Calculated properties

formula	space group	system	experiment	theory	remark	result
CaSn	Cmcm, No. 63	-	formation enthalpy -38 kcal/mol (298 K)	PET-OMat-S (machine-learned potential)	-	energy of formation -0.66 eV per atom
Ca2ScNbO6	P4/mmm	on the lattice of Pb2ScNbO6	-	r²SCAN+rVV10	-	calculated smallest direct gap 1.811 eV
Fe3La2Ru3Si4	P2/m, No. 10	-1% strain applied along the [010] axis	-	DFT (PBEsol)	-	net moment 0.32 μB per atom
GeMgNa2O4	Pmm2, No. 25	-	-	DFT (PBEsol)	-	lowest optical phonon at the zone centre (negative if imaginary) -250.7 cm⁻¹
CdCu2O4Sn	I4mm, No. 107	under an applied pressure of 10 GPa	-	rev-vdW-DF2	-	density of states within about 0.2 eV of the Fermi level 0.390 states/eV per atom
ordered GaTe0.25Se0.25S0.5	P3m1, No. 156	+0.8% equibiaxial strain in (0001)	-	vdW-DF2	doubtful: the gap is so narrow that the bands may be inverted	hole mass (harmonic mean over directions) 0.244 m_e
ordered AlP0.5As0.5	R3m, No. 160	under an applied pressure of 8 GPa	-	DFT (PBE)	-	change in volume -8.523 %
tungstenite (tungsten(IV) sulfide)	P63/mmc, No. 194	-1.5% equibiaxial strain in (0001)	-	optB88-vdW	-	mean electron mass 0.53 electron masses
N3TiW2	P-6m2, No. 187	-	-	SevenNet-0 (machine-learned potential)	-	volume 10.3 Å³ per atom
In4Sb3P	P-43m	-	-	B3LYP+D3(BJ)-ATM	-	calculated band gap 0.73 eV
MoSSe	-	2D sheet	-	DFT (PBE)	-	lowest optical phonon at the zone centre (negative if imaginary) 199.6 cm⁻¹
ordered PbS0.75Se0.25	R-3m, No. 166	-3% equibiaxial strain in (0001)	-	DFT (PBEsol)	-	strain normal to the (0001) plane 3.237 %
ordered Mg0.25Hg0.25Zn0.5S	P3m1, No. 156	-2.4% equibiaxial strain in (0001)	-	PET-OMat-S (machine-learned potential)	-	energy relative to the unstrained cell 8.609 meV/atom; mean in-plane stress, positive in tension -2.652 GPa
arsenic(V) fluoride	I4/m, No. 87	(001) in-plane biaxial strain of +1.6%, no out-of-plane cell relaxation	-	PBE+D3	doubtful: it relaxed to a cell whose proportions differ from the given one's by over 8%	energy relative to the unstrained cell 1.536 meV/atom; mean in-plane stress, positive in tension 0.971 GPa
MoSe3TeTi	P3m1, No. 156	-	-	PBE+D3(BJ)	-	energy of formation -0.73 eV per atom
Ca2IrNiO6	P21/c, No. 14	-	-	PBE+U	-	net moment 0.00 μB per atom